[r2SCAN] AuIn8La2 (P4/mmm, #123): Im ε_inter at ħω = 0.5 eV = 110, Im ε_inter at ħω = 0.75 eV = 57, Im ε_inter at ħω = 1 eV = 41, Im ε_inter at ħω = 1.25 eV = 35, Im ε_inter at ħω = 1.5 eV = 32, Im ε_inter at ħω = 2 eV = 23
[r2SCAN] Ba2GePd4Sb3 (P-4m2, #115): Im ε_inter at ħω = 3 eV = 6.5, Im ε_inter at ħω = 5 eV = 7.1
[r2SCAN] CuGaSn (R-3m, #166): Im ε_inter at ħω = 0.5 eV = 43, Im ε_inter at ħω = 0.75 eV = 17, Im ε_inter at ħω = 1 eV = 13, Im ε_inter at ħω = 1.25 eV = 18, Im ε_inter at ħω = 1.5 eV = 41, Im ε_inter at ħω = 2 eV = 37
[r2SCAN] YPt2Si2 (Fmmm): Im ε_inter at ħω = 0.5 eV = 42, Im ε_inter at ħω = 0.75 eV = 33, Im ε_inter at ħω = 1 eV = 29, Im ε_inter at ħω = 1.25 eV = 22, Im ε_inter at ħω = 1.5 eV = 19, Im ε_inter at ħω = 2 eV = 15
[r2SCAN+rVV10] La2NiP (Cmcm): Im ε_inter at ħω = 3 eV = 9.7, Im ε_inter at ħω = 5 eV = 5.9
[r2SCAN] Ir5Ru3 (Cmmm, #65): Im ε_inter at ħω = 3 eV = 21, Im ε_inter at ħω = 5 eV = 6.2
[r2SCAN] As3PSc8Se4 (R-3m, #166): Im ε_inter at ħω = 3 eV = 7.9, Im ε_inter at ħω = 5 eV = 10
[r2SCAN] MoW (Cmmm, #65): Im ε_inter at ħω = 3 eV = 23, Im ε_inter at ħω = 5 eV = 26